{"formula": "Cu(100) (clean surface)", "case": "C atom (in C5O5W; bonded to O and W, and to Cu of the surface; one of 4 alike) of reacted W(CO)6 (split into C5O5W (on Cu) and CO (on Cu)), coverage = 0.99/nm2", "xc": "r2SCAN on r2SCAN+rVV10 geometries", "remark": "other products may be lower", "ground-state q_Bader(C) [e]": 0.76, "Bader charge of C with the core hole (hole charge included) [e]": 0.10, "Bader electrons gained by the adsorbate upon core-hole creation (overestimates the charge transfer)": 0.92}
{"formula": "Ir", "sg": "Fm-3m", "case": "cleavage through a sheet of Ni on Ir sites in the (111) plane, 3.91 Ni per nm² or 1 per 4 primitive cells of the plane, neutral cell, cut between atomic planes 2.22 Å apart", "xc": "DFT-r2SCAN", "remark": "r2SCAN probably overstates the clean faces' magnetism", "largest site magnetic moment with the two halves pulled rigidly apart by 0.25 Å [Bohr magnetons]": 1.10, "largest site magnetic moment with the two halves pulled rigidly apart by 0.45 Å [Bohr magnetons]": 1.10, "largest site magnetic moment with the two halves pulled rigidly apart by 0.65 Å [Bohr magnetons]": 1.09, "largest site magnetic moment with the two halves pulled rigidly apart by 0.9 Å [Bohr magnetons]": 1.07, "largest site magnetic moment with the two halves pulled rigidly apart by 1.4 Å [Bohr magnetons]": 1.05, "largest site magnetic moment with the two halves pulled rigidly apart by 2.2 Å [Bohr magnetons]": 1.02}
{"formula": "monoclinic HfO2", "sg": "P21/c", "case": "N on O's site next to Y on Hf's site, charge +3, spin 1/2, on the O site with 3 Hf at a mean 2.08 Å, about C1 symmetry, nucleus: O with 4 Hf at 2.12 to 2.26 Å, 2.53 Å from the atom with the most spin", "xc": "r2SCAN on HSE06 geometries", "remark": "in a test radical the isotropic part was over 25% off the all-electron value", "isotropic ¹⁷O hyperfine constant A_iso [MHz]": -10.5, "¹⁷O dipolar hyperfine coupling T (A∥ = a_iso + 2T) [MHz]": -3.57}
{"formula": "unmodified GaN (10-10) surface", "case": "ordered monolayer of the sulfonic acid C18H38O3S (R-SO3H → RSO3* + H*, R = octadecyl, H* on a surface anion), coverage 3.04 molecules nm⁻², 1 per surface cell", "xc": "r2SCAN+rVV10 on rev-vdW-DF2 geometries", "remark": "this kind of calculation missed its lab check; such changes were mostly too negative", "ΔWF upon coating (vacuum-level offset, band bending not included) [eV]": -0.38}
{"formula": "SiH4* on CH2CHCH2-precovered Ni-terminated δ-Ni2Si(100) (cell axes ordered b < a < c, 2.9 CH2CHCH2 per nm²)", "case": "A = 1.05 nm²", "xc": "rev-vdW-DF2", "remark": "the layer rearranges into a higher form than its reference, and a lower one may exist", "Bader charge on the adsorbate (net) [e]": -0.06, "adsorption-induced work function change [eV]": 0.05, "ω_max of the adsorbate (harmonic) [cm-1]": 2145}
{"formula": "α-cristobalite SiO2(101) with 4.9 single silanols per nm²", "case": "band of the Si-O stretch of OH bonded to Si (mixed with the motion of the slab's own bonds; 2 modes per cell) at the reacting site before the step O-HfCl3* + NH3 → O-HfCl2(NH2)* + HCl (earlier: HfCl4 binds at O-H and loses Cl as HCl), 1.6 nm² cell", "xc": "r2SCAN+rVV10", "remark": "such values missed their lab check in r2SCAN+rVV10", "intensity-weighted ⟨ν̃_harm⟩ [cm-1]": 983, "harmonic frequency with H replaced by D [cm-1]": 958}
{"formula": "gaseous InCp3", "case": "name: tris(cyclopentadienyl)indium", "xc": "PBE0-D3(BJ)//ωB97X-D3(BJ)", "remark": "not checked against measurements", "IE_v [eV]": 7.67, "AIE [eV]": 7.32, "adiabatic electron affinity (rearranged anion) [eV]": 1.37, "vertical detachment energy of the rearranged anion [eV]": 2.05}
{"formula": "bare (010) surface of β-Ga2O3", "case": "etch step *Ga + *OH + HF(g) → *Ga-F + H2O(g) (HF turning OH into H2O; once the site has reacted with 1 HF), in-plane cell area of 1.37 nm²", "xc": "r2SCAN+rVV10", "remark": "not checked against measurements; a higher saddle may lie on the way; includes a rearrangement after desorption; the surface is metastable, as it has a lower form", "max(E_later − E_earlier) over all pairs of states on the reaction pathway, desorption included [eV]": 1.76}
{"formula": "tetragonal (P42/nmc) Hf0.5Zr0.5O2 with Ti on 12.5% of the cation sites", "case": "clamped to the polar phase's (111) plane at +2% biaxial strain, in its own lowest orientation, one quasi-random Hf14Zr14Ti4O64 cell", "xc": "r2SCAN+rVV10", "remark": "the tetragonal cell is distorted, and is tetragonal only on average", "average Bader charge of Ti [e]": 2.35, "average Bader charge of Hf [e]": 2.73, "average Bader charge of Zr [e]": 2.70, "average Bader charge of O [e]": -1.33}
{"formula": "amorphous Ga-Zn oxide (Ga:Zn = 5:1)", "case": "O atom (bonded to 3 Ga; 1.89 Å from the defect) at interstitial H (charge -1; as a hydroxyl; nearest metals Ga at 2.2 Å, Zn at 2.5 Å, Ga at 2.5 Å, Ga at 2.7 Å and Ga at 3.1 Å)", "xc": "DFT-r2SCAN", "remark": "not checked against measurements; a learned potential made the glass; metals trap two of the electrons; includes a lasting rearrangement of the glass; without the cell's charged background, about 0.2 eV higher per unit of positive charge; with the core hole its sign may differ", "O 1s BE shift (initial state only) vs. mean O BE of the defect-free film [eV]": -0.54, "initial-state O 1s core-level shift (CLS) from the same atom's binding energy in the pristine structure [eV]": -0.95}
{"formula": "non-crystalline In-Ga oxide of metal composition In:Ga = 2:1", "case": "O atom (bonded to 2 In and 2 Ga at 1.99 to 2.48 Å), defect-free quenched configuration #8", "xc": "HSE06 on r2SCAN geometries", "remark": "such values missed their lab check; a learned potential made the glass", "¹⁷O quadrupole coupling C_Q (eQV_zz/h) [MHz]": 2.41}
{"formula": "the reaction Ru(EtCp)* → Ru(cyclo[C(CHCH3)CHCHCHCH])* + H* on Ru(0001)", "xc": "harmonic transition-state theory on optB88-vdW//rev-vdW-DF2", "remark": "the same calculation in rev-vdW-DF2 missed its lab check on barriers; an adsorbate's ring lies on the surface, and has nearly left its metal", "log₁₀(k_−1/s⁻¹), reverse step, per site with θ = 1 for each reacting adsorbate, T = 300 °C": 6.8}
{"formula": "4H-SiC", "sg": "P63mc", "case": "Ga on Si's site next to interstitial H, 4H polytype, charge -1, spin 1/2, on the quasi-cubic site of Si, about Cs symmetry, nucleus: Si with 4 C at 1.88 to 1.89 Å, 3.97 Å from the atom with the most spin", "xc": "DD-PBE0 on HSE06 geometries", "remark": "this charge is never the stable one", "site spin magnetisation (Voronoi-cell integration) [electrons]": 0.016}
{"formula": "the first intermediate in the aqueous cleavage of the Si-Si bond of Si(SiH3)(OH)2-SiH3 (a cluster model of silicon) by OH⁻", "case": "2 further explicit waters, etchant at 1 mol/L, associative path; at this point: adduct", "xc": "ωB97M-V/SMD//B3LYP-D4", "Si-Si WBO (bond to leaving group)": 0.89, "q_IAO(central Si) [e]": 1.14, "IAO charge q(Si) of the leaving atom [e]": 0.28}
{"formula": "cubic In2O3", "case": "Ir_In, at the In site with 6 O neighbors (average distance 2.18 Å), spin moment 3 μB in the +3 charge state and 2 μB in the +2 charge state", "xc": "DFT-HSE06", "remark": "the host also self-traps holes; such barriers missed their lab check, and real ones can be far lower", "ΔEb for hole capture, q = +2 (classical, from potential energy curves along the configuration coordinate) [eV]": 0.05, "Eb (Marcus), hole capture, q = +2 [eV]": 0.05}
{"formula": "a bilayer of WSiGeN4 (N-Si-N-W-N-Ge-N from the bottom) on MoSi2N4 with its upper layer shifted 5/6 of the cell's long diagonal from AbBcBbA AcCbCcA stacking", "case": "sites lettered from the bottom, anions in capitals, strained to a common lattice, AbBcBbA BaAcAaB is at 1/3", "xc": "r2SCAN+rVV10", "remark": "not checked against measurements", "relative stacking energy, referenced to AbBcBbA BaAcAaB [meV per unit cell]": 65.18, "distance from the top atomic plane of the lower layer to the bottom atomic plane of the upper layer [Å]": 3.294, "potential step (top vacuum minus bottom vacuum) [mV]": -556.8}
{"formula": "inward H diffusion at Pd(111)", "case": "most weakly bound H of a 15.1 atoms/nm² adlayer (9 per cell), others left on the surface, from its most stable site ≤2.15 Å deep to the most stable one 2.15–4.3 Å deep, no tunneling", "xc": "r2SCAN+rVV10 + harmonic transition-state theory on rescaled rev-vdW-DF2 geometries and vibrations", "remark": "not checked against measurements", "lg(k/s⁻¹) at 200 °C": 10.0, "lg(k/s⁻¹) at 300 °C": 10.4, "lg(k/s⁻¹) at 400 °C": 10.7}
{"formula": "initially bare tetragonal SrTiO3(001), SrO-ended, after replacing 9.9 O per nm² by 2 F each", "case": "reaction O(surface) + 2 HF(g) → 2 F(surface) + H2O(g), 1.21 nm² cell", "xc": "HSE06//r2SCAN+rVV10", "remark": "not checked against measurements; a rebuilt layer, which a real surface needn't reach", "avg. reaction energy, zero to current coverage [eV]": -2.31, "average reaction energy from 7.4 per nm² to this coverage [eV]": -2.12}
{"formula": "hydroxylated m-ZrO2(001) with 7.5 bridging OH/nm²", "case": "band of the O-H stretch of weakly hydrogen-bonded OH bonded to two Zr (one mode per cell) at the reacting site after the step O-H* + MoO2Cl2 → O-MoO2Cl* + HCl, simulation cell of 1.1 nm²", "xc": "DFT-PBEsol", "remark": "the product may have lower forms", "average length of the bonds undergoing the stretching vibration [Å]": 0.981}
{"formula": "Si(100)-(2×1), with one H on each dimer atom, then modified (H replaced by I: 6.8 per nm²)", "case": "recoil ejection of I from the surface, kick along the outward normal to the I atom, which has 1 I-Si bond to the surface and is outermost, 1.18 nm² cell at 0 K, one trajectory after a recoil of 3.732 eV", "xc": "r2SCAN molecular dynamics", "potential energy gained by the system at time 23.62 fs [eV]": 0.63, "potential energy gained by the system at time 47.47 fs [eV]": 1.38, "potential energy gained by the system at time 79.26 fs [eV]": 2.27, "potential energy gained by the system at time 122.98 fs [eV]": 2.82, "potential energy gained by the system at time 174.65 fs [eV]": 2.65}
{"formula": "gaseous MnMe(CO)4", "case": "name: tetracarbonyl(methyl)manganese", "xc": "binary-encounter-Bethe (BEB) theory on Hartree-Fock orbitals with an ωB97M-V threshold", "remark": "not checked against measurements", "total EI cross section (10 eV) [Å²]": 0.167}
{"formula": "interstitial H near the interface of Al2O3 on In0.5Ga0.5As(110)", "case": "0.3 Å into the amorphous Al2O3 from interface 2, the lower (110) face of In0.5Ga0.5As against Al2O3, bonded to 1 As at charge +1, bonded to 1 Al + 1 Ga at charge -1", "xc": "TASK", "remark": "one site in one model; shallow levels aren't counted; includes a wider rearrangement of the stack", "thermodynamically stable charge state for EF at the In0.5Ga0.5As valence band maximum [e]": 1, "favored charge state under n-type-limit conditions, EF = EC of In0.5Ga0.5As [e]": -1}
{"formula": "dissociation step CO(a) → C(a) + O(a) on Mo(110) with a pre-existing adlayer of 6.2 Br atoms per nm²", "case": "A = 1.12 nm²", "xc": "harmonic transition-state theory on optB88-vdW//rev-vdW-DF2", "remark": "the same calculation in rev-vdW-DF2 missed its lab check on clean surfaces' barriers; the barrier may be too high, as the path starts above the reactants' lowest state", "log10 of the rate constant of the forward reaction in s⁻¹ at 200 °C": 0.2, "log10 of the rate constant of the forward reaction in s⁻¹ at 300 °C": 2.2, "log10 of the rate constant of the forward reaction in s⁻¹ at 400 °C": 3.7, "log₁₀(k_−1/s⁻¹), reverse step, per site with θ = 1 for each reacting adsorbate, T = 300 °C": -9.2}
{"formula": "a-In–Ga–Zn–O with cation ratio In:Ga:Zn = 1:2:1", "case": "O atom (bonded to 2 In and 1 Ga; 2.40 Å from the defect) at an O vacancy with one H 3.9 Å away (charge -1; as H on metal; the missing O was bonded to 1 In, 2 Ga and 1 Zn; the metals nearest to the vacant site are Ga at 1.8 Å, In at 2.0 Å, In at 2.2 Å, Zn at 2.5 Å and In at 3.2 Å)", "xc": "HSE06 on r2SCAN geometries", "remark": "such values missed their lab check; a learned potential made the glass; the structure isn't a minimum in HSE06; metals trap two of the electrons, and in HSE06 such forms are almost never as stable as charge +1", "¹⁷O quadrupole coupling C_Q (eQV_zz/h) [MHz]": 3.94}
{"formula": "a-In–Ga–Zn–O with cation ratio In:Ga:Zn = 2:3:1", "case": "In atom (neighbours O at 2.07, 2.09, 2.19, 2.20 and 2.21 Å; nearest metal Ga at 3.22 Å; 1.98 Å from the defect) at an O vacancy (charge +2; the missing O was bonded to 1 In and 2 Ga; nearest metals Ga at 2.0 Å, In at 2.0 Å, Ga at 3.0 Å, Ga at 3.1 Å and Ga at 3.5 Å)", "xc": "DFT-r2SCAN", "remark": "such values missed their lab check, which had only other elements; a learned potential made the glass", "¹¹⁵In quadrupolar coupling constant C_Q [MHz]": 181, "quadrupolar asymmetry parameter ηQ": 0.73}
{"formula": "wurtzite AlN", "sg": "P6_3mc", "case": "S_N–Sc_Al, global-minimum configuration found for each charge state", "xc": "DFT-HSE06", "remark": "not checked against measurements", "relaxation volume ΔV_rel of the 0 charge state [Å3]": 19.8, "slope of the defect formation energy versus biaxial strain in the (001) plane (tensile positive) for charge state 0 [meV/%]": -443, "rate of change of the formation energy with uniaxial-stress tensile strain along [100], q = 0, lowest value over orientations [meV/%]": -176, "highest slope of formation energy vs. tensile strain among defect orientations, uniaxial stress along [100], charge 0 [meV/%]": -148}
{"formula": "the reaction Rh(acac)(cod)* → Rh(cod)* + acac* on Rh(100)", "case": "acac: acetylacetonate, cod: 1,5-cyclooctadiene", "xc": "r2SCAN+rVV10//rev-vdW-DF2", "remark": "the same calculation in rev-vdW-DF2 missed its lab check", "energy barrier for the surface reaction from the adsorbed initial state [eV]": 0.67, "TS energy vs. gas-phase reactant [eV]": -3.33}
{"formula": "interstitial hydrogen near the interface of amorphous SiO2 on (010) β-Ga2O3", "case": "0.0 Å into the β-Ga2O3 from interface 2, bonded to 1 O at charge +1, bonded to 1 Ga at charge -1", "xc": "DFT-HSE06", "remark": "one site in one model", "net spin polarization N↑ − N↓ in charge state +1 [Bohr magnetons]": 0.00, "shortest bond length of the H atom, to O, charge state +1 [Å]": 1.009, "intrinsic atomic orbital charge, H atom, q = +1 [e]": 0.39}
{"formula": "ligand-exchange pathway from Mo(CH2CHCH2)4 + AlH3 to MoH(CH2CHCH2)3 + AlH2(CH2CHCH2) in the gas phase", "xc": "ωB97M-V//ωB97X-D3(BJ)", "remark": "not checked against measurements", "enthalpy change of the reaction at 298 K [kJ/mol]": 18.4, "ΔGr at 1 bar and 100 °C [kJ/mol]": -11.1, "ΔGr at 1 bar and 200 °C [kJ/mol]": -18.6, "ΔGr at 1 bar and 300 °C [kJ/mol]": -26.1, "ΔGr at 1 bar and 400 °C [kJ/mol]": -33.6}
{"formula": "aqueous conversion of [FeI(H2O)5]⁺ (octahedral, quintet) to [FeI(H2O)4]⁺ (trigonal bipyramidal, quintet)", "case": "any H2O consumed or released counted as liquid water", "xc": "ωB97M-V/SMD//B3LYP-D4 with no outer waters", "remark": "not checked against measurements", "standard-state Gibbs free energy change (25 °C) [kJ/mol]": 10.0}
{"formula": "TiC", "sg": "Fm-3m", "case": "diffusion of interstitial N, ground state N on a C site with the C atom pushed out, 1 bar N2, dilute limit, no compound formation", "xc": "r2SCAN+rVV10 + harmonic transition-state theory on rescaled r2SCAN geometries and vibrations", "remark": "not checked against measurements; the lowest interstitial has a host atom off its site, which may take a high barrier to reach; in the undisturbed crystal it would dissolve less, bind to vacancies much more strongly and perhaps move faster", "common logarithm of the permeability coefficient in atoms per metre per second at 100 °C": -36.9, "common logarithm of the permeability coefficient in atoms per metre per second at 400 °C": -12.5, "common logarithm of the permeability coefficient in atoms per metre per second at 800 °C": -1.0}
{"formula": "a 3-atom Ru cluster on monolayer MoTe2", "case": "unreacted with the surface", "xc": "rev-vdW-DF2", "remark": "the same calculation in r2SCAN+rVV10 missed its lab check; rests on an intact structure that is metastable against reacting with the surface; the flat form isn't level", "energy difference between heaped or upright and flat-lying structures (former minus latter) [eV]": -0.04}